First-principles data

According to ωB97M-V/C-PCM//B3LYP-D4, the reaction of the HF2⁻ anion with SiF3–OSiH3 (model compound for SiO2) that cleaves the Si–O linkage in water (1 further explicit water, etchant at 1 mol/L, associative path) (remark: this method missed its lab check; with so few waters the separated reactants lie too high, so the etchant seems too reactive) has a Gibbs energy change from the separated reactants to the first intermediate (adduct) at 25 °C of -24.0 kJ/mol, a ΔG of TS2 vs. separated reactants (Si–O formation, 25 °C) of -2.0 kJ/mol, a second-intermediate free energy referenced to the free reactants (adduct, 25 °C) of -11.3 kJ/mol, a free energy of TS3 with respect to the isolated reactants at 25 °C for Si–O bond cleavage with 2 hydrogen transfers of 5.1 kJ/mol and a Gibbs free energy change from the separated reactants to the product complex at 25 °C of -31.6 kJ/mol.
According to ωB97M-V/SMD//B3LYP-D4, the aqueous cleavage of the Si-N bond of SiF3-N(SiH3)2 (a cluster model of silicon nitride) by F⁻ (2 further explicit waters, etchant at 1 mol/L, associative path) (remark: this method missed its lab check) has a Gibbs energy change from the separated reactants to the first intermediate (adduct) at 25 °C of -48.5 kJ/mol, a ΔG of TS2 vs. separated reactants (Si–O formation, 25 °C) of -25.0 kJ/mol, a second-intermediate free energy referenced to the free reactants (adduct, 25 °C) of -30.9 kJ/mol, a ΔG(separated reactants → TS3) at 25 °C with 2 H transfers in TS3 of 10.6 kJ/mol, a ΔG(separated reactants → adduct IM3) at 25 °C of -50.9 kJ/mol and a ΔG‡ of TS4 (Si–N bond scission) measured from the separated reactants at 25 °C of -47.9 kJ/mol.